[r2SCAN+rVV10] 5-layer stack of WSe2 in AbA BcB AbA BcB CbC stacking, sites labeled bottom to top, uppercase for anions and lowercase for cations (remark: not checked against measurements): VBM at Γ relative to the vacuum level above = -5.085 eV, layer-resolved VBM weight (layer 1, numbered bottom to top) = 5 %, layer-resolved VBM weight (layer 2, numbered bottom to top) = 25 %, layer-resolved VBM weight (layer 3, numbered bottom to top) = 34 %, layer-resolved VBM weight (layer 4, numbered bottom to top) = 29 %, layer-resolved VBM weight (layer 5, numbered bottom to top) = 7 %
[r2SCAN-D4//ωB97X-D3(BJ)] gas-phase dissociative ionization e⁻ + InMe(NH3) → InMe + NH3⁺ + 2 e⁻ (remark: not checked against measurements): 0 K thermochemical threshold energy = 10.30 eV
[rev-vdW-DF2//r2SCAN+rVV10] Si(100)-(2×1), with one F on each dimer atom, etch step (*Si)2(*SiF)SiF + MeOH(g) → (*Si)2(*SiF)Si(OCH3) + HF(g) (MeOH replacing F), 1.18 nm² cell (remark: not checked against measurements): binding energy of the reactant to the surface (negative if bound) = -0.51 eV, reaction energy from separated reactants to separated products = 0.10 eV, ΔE (separated reactants → adsorbed products) = -0.44 eV, E_des of the gaseous product = 0.54 eV
[HSE06-D3(BJ)//r2SCAN+rVV10] CuCl2 bulk in C2/m, etch reaction CuCl2(s) + 2 C2H6(g) → Cu(C2H5)2(g) + 2 HCl(g) (remark: only r2SCAN+rVV10 has a lab check's verdict): overall reaction energy, normalised to the number of atoms removed = 5.18 eV
[r2SCAN+rVV10] amorphous SiO2 containing one OH for every six silicon atoms (simulated as Si36O75H6), one HCl molecule (remark: not checked against measurements; the glass is a bond-switching model; in some cells the top is approximate, as no saddle converged, or a lower path may be missing): median percolation barrier for permeation through 5 glass cells, each measured from the free gas = 0.70 eV, ZPE-corrected permeation barrier (highest point on the lowest-barrier path through the glass, relative to the free gas, median of 5 cells) = 0.76 eV, median migration energy Em of 5 model cells (deepest site to the peak of the lowest-barrier path across the glass) = 1.16 eV, diffusion activation barrier ED with zero-point vibrational energy (deepest well to the highest point on the easiest path through the amorphous matrix, median for 5 cells) = 1.16 eV
[CCSD(T)//PBE0-D3(BJ)] gas-phase reaction GeH3Ph → GeH2 + C6H6 (remark: not checked against measurements): HTS − H_reactants at 298 K, single step = 234.2 kJ mol⁻¹
[LAK on r2SCAN geometries] underdense amorphous InGaZnO4 of density 4.75 g/cm³, O atom (bonded to 3 In and 1 Ga; to 2 In and 1 Ga without the defect; 2.78 Å from the defect) at interstitial H (charge -1; as H on metal; nearest metals Ga at 1.6 Å, In at 2.6 Å, Zn at 2.7 Å, In at 3.4 Å and Ga at 3.6 Å) (remark: such values missed their lab check; a learned potential made the glass; usually not the lowest form at this charge): ¹⁷O C_Q = -2.02 MHz
[r2SCAN meta-GGA] a-In–Ga–Zn–O with cation ratio In:Ga:Zn = 1:2:1, Ga atom (neighbours O at 1.79, 1.80 and 1.86 Å; nearest metal Ga at 3.03 Å; 2.61 Å from the defect) at an O vacancy holding one H (charge 0; as H on metal; the missing O was bonded to 1 In and 2 Ga; nearest metals Ga at 1.9 Å, In at 2.1 Å, Ga at 2.6 Å, Zn at 2.7 Å and In at 3.3 Å) (remark: not checked against measurements; a learned potential made the glass; this method's Ga and In couplings were 30 to 70% too small in two measured radicals; the isotropic part lacks core polarization; this form is never the stable one in HSE06): A_iso(⁶⁹Ga) = 603 MHz, ⁶⁹Ga principal hyperfine coupling (smallest in magnitude) = 561 MHz, ⁶⁹Ga hyperfine tensor eigenvalue of second-largest magnitude = 561 MHz, ⁶⁹Ga hyperfine tensor eigenvalue of greatest magnitude = 687 MHz